In-Ga-Zn oxide (amorphous, 2:1:1 metal atomic ratio), defect-free by HSE06 on r2SCAN geometries (remark: such values missed their lab check, which had only other elements; a learned potential made the glass) => mean ¹¹⁵In NQCC magnitude (C_Q, average of 7 quenched configurations) 210 MHz, mean absolute ¹¹⁵In quadrupolar coupling constant C_Q (minimum of 7 quenched samples) 194 MHz, upper end of the range of mean ¹¹⁵In C_Q magnitudes across 7 quenched samples 220 MHz, scatter (1σ) of the mean size of the quadrupole coupling C_Q of ¹¹⁵In (over 7 quenched samples) 9 MHz
ZnGaInO₄ (#10), Mg_Zn–Oᵢ pair, with its cations ordered, in its lowest form at each charge by HSE06 hybrid DFT (remark: the supercell may bias an open shell's anisotropy; not checked against measurements) => dΔE_f/dε for (001) in-plane biaxial strain (positive in tension), q = +1, ε_F = 0 at the VBM -4 meV/%, strain derivative of the defect formation energy under uniaxial tension along [100], charge state +1, Fermi level at the VBM -13 meV/%
Lu-doped wurtzite AlN with Lu on 8.33% of cation sites, (0001) film at -3% biaxial strain, one quasi-random Al44Lu4N48 cell by r2SCAN+rVV10 (remark: this method missed its lab check) => ε_∞,⊥ 4.38, high-frequency dielectric constant parallel to the c axis 4.61
gaseous SeH(SiH3), name: hydrido(silyl)selenium by PBE0-D3(BJ)//ωB97X-D3(BJ) (remark: not checked against measurements) => VIE 9.32 eV, adiabatic ionisation potential (AIP) 9.10 eV
loss of the CH₃C(O)CHC(CH₂)O ligand from Pt(CH₃C(O)CHC(CH₂)O)* to the Pt(111) surface, leaving Pt* by harmonic transition-state theory on rev-vdW-DF2 (remark: this method missed its lab check on barriers) => log10 of the rate constant of the forward reaction in s⁻¹ at 200 °C 3.5, log10 of the rate constant of the forward reaction in s⁻¹ at 300 °C 5.2, log10 of the rate constant of the forward reaction in s⁻¹ at 400 °C 6.5, log₁₀(k_−1/s⁻¹), reverse step, per site with θ = 1 for each reacting adsorbate, T = 300 °C 9.4
Ba5Pb3 (I4/mcm), r2SCAN structure by r2SCAN + Boltzmann transport with a constant relaxation time (remark: this method missed its lab check on Hall coefficients for a constant mean free path; the structure isn't fully relaxed; its Fermi surface is small, so slight doping could change this greatly; so anisotropic that a polycrystal's value can lie far from the mean) => 295 K ordinary Hall coeff. (low field, B along a, − for electrons, + for holes) -107 ×10⁻¹⁰ m³/C, initial slope dρ_H/dB of the ordinary Hall resistivity at 295 K for B ∥ c (negative if electron-like) 148 ×10⁻¹⁰ m³/C, low-field ordinary Hall constant at 295 K, averaged over field directions (positive if hole-like) -22.1 ×10⁻¹⁰ m³/C
amorphous HfO₂ with 6.7 OH/nm², reaction [C2H3O2]* + Ru(tmm)(CO)3 → [C2H3O2]Ru(tmm)(CO)2* + CO (Ru(tmm)(CO)3 = tricarbonyl(trimethylenemethane)ruthenium) at a full inhibitor layer of acetic acid (bound by AcOH + OH* → C2H3O2* + H2O; 6.7 per nm²), 1.19 nm² cell by optB88-vdW//r2SCAN+rVV10 (remark: not checked against measurements; an unconfirmed saddle; one patch of a glass that a learned potential made) => transition-state energy relative to the separated reactants 1.08 eV, reaction barrier from the adsorbed state 1.91 eV
Rh by RPBE (remark: not checked against measurements) => S_F, summed over both spins 92.3 Å⁻², average Fermi velocity 6.35 ×10⁵ m/s, N(E_F) 1.38 states/(eV atom)
adsorbate-free Ru (0001) facet, I atom (bonded to 3 Ru of the surface) of reacted TiI4 (split into I3Ti (on Ru) and I (on Ru)), coverage 0.99 per nm² by r2SCAN ΔSCF on r2SCAN+rVV10 geometries (remark: not checked against measurements; other products may be lower) => core-level I 3d5/2 binding-energy shift (relative to I bonded to Ti in gaseous titanium tetraiodide, after adding the adsorbate-free surface's work function) -1.08 eV, initial-state part of the I 3d5/2 shift (relative to I bonded to Ti in gaseous titanium tetraiodide, after adding the adsorbate-free surface's work function) 1.29 eV, final-state (screening) part of the I 3d5/2 shift (relative to I bonded to Ti in gaseous titanium tetraiodide, after adding the adsorbate-free surface's work function) -2.37 eV
AlN, Ruᵢ by HSE06 hybrid DFT (remark: a lower state may be missing; this method missed its lab check on levels) => zero-phonon transition energy for hole capture by the q = +1 defect 3.44 eV, reorganization energy for hole capture by the q = +1 defect 1.43 eV, ⟨ħω⟩ (h⁺ capture, initial q = +1) 54 meV, classical barrier for nonradiative hole capture in charge state +1 0.71 eV, PL peak position for radiative hole capture by the +1 charge state 2.01 eV, FWHM at 300 K of the luminescence from hole capture by a centre of charge +1 0.74 eV
amorphous SiO2 with 4.1 OH per nm², reaction [C2H3O2]* + Ru(tmm)(CO)3 → [C2H3O2]Ru(tmm)(CO)2* + CO (Ru(tmm)(CO)3 = tricarbonyl(trimethylenemethane)ruthenium) at a full inhibitor layer of acetic acid (bound by AcOH + OH* → C2H3O2* + H2O; 3.4 per nm²), 1.45 nm² cell by optB88-vdW//r2SCAN+rVV10 (remark: not checked against measurements; an unconfirmed saddle; one patch of a glass that a learned potential made; the slab has a lower form) => transition-state energy relative to the separated reactants 1.01 eV, reaction barrier from the adsorbed state 1.81 eV
the reaction CH3C* → CH3* + C* on Al-terminated γ-TiAl(110) by rev-vdW-DF2 (remark: this method missed its lab check) => intrinsic activation energy of the surface step, from the adsorbed reactant 1.35 eV
a free-standing (110) film of 6 cation layers cut from tetragonal (P42/nmc) Hf0.5Zr0.5O2, indexed on a 3.6 × 3.6 × 5.2 Å cell, Hf and Zr in alternate planes, in-plane lattice relaxed, with areas as cut, bare by r2SCAN on r2SCAN+rVV10 geometries (remark: not checked against measurements) => surface energy γ (mean of both faces) 1.86 J m-2, ΔE_tot w.r.t. the bulk P21/c phase 621.0 meV per cation, relative energy of the parent bulk polymorph, referenced to bulk monoclinic P21/c 114.1 meV per cation, absolute difference in E_vac between the top and bottom surfaces 0.01 eV
gaseous Ru(CO)4(CNMe), name: tetracarbonyl(methyl isocyanide)ruthenium by ωB97M-V//ωB97X-D3(BJ) => energy of the relaxed cation relative to the cation at the neutral geometry -1.07 eV
SiCl₄ adsorbed at the a-Si₃N₄ surface with 4.3 nm⁻² NH₂ and 4.3 nm⁻² NH, coverage 0.86 per nm², intact by ωB97M-V//r2SCAN+rVV10 (remark: not checked against measurements; one small patch, and a learned potential made the glass; the surface is metastable, as it has a lower form; a bond of the surface opens) => ΔE_ads (negative means binding) -1.01 eV
Ge4Se3S (P-1), As on Se's site, an ordered alloy, on the 2i site with 3 Ge neighbours at a mean 2.57 Å by HSE06 hybrid DFT (remark: not checked against measurements) => highest thermodynamically stable charge state 0.00 e, q_min (lowest stable charge state) -1 e
In₂O₃ (Ia-3) doped on In sites at an atomic ratio Sn/(Sn + In) = 6.25% (1.9×10²¹ cm⁻³), periodic array of neutral dopants, site beside 6 O, at the undoped r2SCAN lattice, site symmetry -3, no spin-orbit coupling by r2SCAN meta-GGA (remark: the same calculation in HSE06 missed its lab check; another form is close in energy, and other methods may prefer it) => Fermi level position with respect to the valence band edge (E_F − E_v) 3.269 eV, increase in the optical absorption threshold energy 1.647 eV, optical effective mass of electrons m*_opt 0.463 m_0, unscreened plasma frequency 2.39 eV
clean Si(001)-2×1, reaction GeH4(g) → GeH3* + H* (dissociative adsorption; GeH3 goes to the P atom and H to the Si atom) at the two atoms of one dimer (bare Si and bare P), 2.36 nm² cell by r2SCAN+rVV10 => TS distance between the Ge and P atoms that become bonded 2.88 Å, TS distance between the H and Si atoms that become bonded 1.58 Å, transition-state interatomic distance of the Ge–H bond broken in the reaction 1.87 Å, lower bound on the magnitude of the imaginary frequency at the transition state 209 cm⁻¹
reaction Mo((CH3)3CN)* + O* → Mo(CH3C(CH2)(CH3)N)* + OH* on Mo(110) by rev-vdW-DF2 (remark: this method puts whole depositions too far uphill; a bond is so stretched that an adsorbate may be little more than its pieces; a ligand is bound by another atom than usual) => reaction energy with each species adsorbed separately 0.93 eV
an adlayer of cod on Cu(111), 1.41 nm² cell, cod: 1,5-cyclooctadiene by r2SCAN+rVV10//rev-vdW-DF2 (remark: not checked against measurements) => average adsorption energy per adsorbate at a coverage of 0.7 nm⁻² (negative if bound) -0.97 eV
V_O near the a-HfO₂/a-In₃GaZn₂O₈ interface, 2.0 Å into the amorphous HfO2 from interface 1, total charge +2, reaction: H in the O vacancy + H on a nearby anion → the vacancy + H2 by HISS + transition-state theory with a kT/h prefactor (remark: one path at one site in one model; not checked against measurements) => log10 of the forward rate constant (s⁻¹) from the ZPE-corrected barrier at 125 °C 8.3, log10 of the forward rate constant (s⁻¹) from the ZPE-corrected barrier at 400 °C 10.4, log10 of the backward rate constant in s⁻¹, including ZPE correction, at 125 °C 10.1, log10 of the backward rate constant in s⁻¹, including ZPE correction, at 400 °C 11.5
Co (P63/mmc), interstitial O at the basal ⟨a⟩ edge dislocation, Burgers vector 1/3⟨11-20⟩, line along ⟨1-100⟩, glide plane (0001), one defect per 8.7 Å of line by RPBE => distance between O and its closest neighboring atom in the bulk 1.93 Å, Löwdin charge of O in the bulk -0.89 e, Hirshfeld-projected atomic moment of oxygen at a bulk site, away from the dislocation 0.18 μB
substitutional Cl at the O site in a-InGaZnO with In:Ga:Zn = 2:3:1, mean over sites, Fermi level at the conduction band minimum, against ½Cl2 and ½O2 by HSE06 (relaxed in HSE06) (remark: a learned potential made the glass; not checked against measurements) => formation energy at charge +1 2.24 eV
polar orthorhombic Hf₀.₇₅Zr₀.₂₅O₂ (space group 29) with cation-site La at 6.25% and compensating O vacancies on 1.56% of the O sublattice, stress-free, one quasi-random Hf23Zr7La2O63 cell by r2SCAN meta-GGA => mean static dielectric constant at fixed strain 23.5, κ along the long axis a (static, fixed strain) 20.9, ε_22^S (static) 24.8, ε_cc(0) at fixed strain, c being the polar axis 24.9
Y adatom defect in free-standing monolayer MoS₂ (2H phase) by HSE06 hybrid DFT (remark: the same atoms are lower as another defect; the spin is unsure; such sites, shapes and spins missed their lab check) => overall spin moment when the charge is +1 2 μB
bilayer of MoSSe (S-Mo-Se from the bottom) in AbA AbA stacking, sites lettered from the bottom, anions in capitals by optB86b-vdW (remark: not checked against measurements; sensitive to the choice of valence shells) => total energy minus that of the AbA BcB stacking sequence 75.29 meV per unit cell, interlayer separation measured between the facing planes of atoms 3.708 Å
Si (#227), Sb_Si at the (111) extrinsic stacking fault, charge +1 by r2SCAN (VASP) => Bader charge of Sb at the site nearest the fault plane -0.4 e, closest antimony–silicon contact at the position nearest the plane of the fault 2.554 Å, Sb off-site displacement (site nearest the fault plane) 0.01 Å, Bader charge of Sb far from the fault -0.4 e, shortest Sb–Si bond length far from the fault 2.560 Å, Sb off-site displacement (far from the fault plane) 0.00 Å
gaseous MoO2(CH3C(O)CHC(CH2)O)(acac), acac: acetylacetonate by ωB97M-V//ωB97X-D3(BJ) => spin multiplicity M of the ground electronic state 2
[Ge(HO₂)(OH)₃(H₂O)] dissolved in water, trigonal bipyramidal, singlet, ligand bound by 1 O, protonated at O; ligand, in any protonation state: peroxide by B3LYP-D4/C-PCM with 12 explicit outer waters => average Ge–O bond distance to the ligand 1.878 Å, average Ge–OH bond length 1.797 Å, average germanium–water bond length 2.082 Å, n_HB donated to outer-shell waters 5, number of solute–outer water hydrogen bonds with the solute as acceptor 5
the gas-phase dissociation Nb(NMe2)2⁺ → Nb(NMe2)⁺ + NMe2 by ωB97M-V//ωB97X-D3(BJ) (remark: not checked against measurements) => dissociation energy at 0 K 3.84 eV
amorphous ternary In-Zn-O oxide, In:Zn = 2:1 by atom count by HSE06 hybrid DFT (remark: a learned potential made the glass; not checked against measurements) => mean conduction-band effective mass 0.221 m_0
breakdown of Al(CH₃)₃Cl already adsorbed on Al/Ni-terminated NiAl(110) into Al(CH₃)₂Cl* and CH₃* by harmonic transition-state theory on RPBE//rev-vdW-DF2 => log10 of the rate constant of the forward reaction in s⁻¹ at 200 °C 12.0, log10 of the rate constant of the forward reaction in s⁻¹ at 300 °C 12.3, log10 of the rate constant of the forward reaction in s⁻¹ at 400 °C 12.5, log₁₀(k_−1/s⁻¹), reverse step, per site with θ = 1 for each reacting adsorbate, T = 300 °C 10.7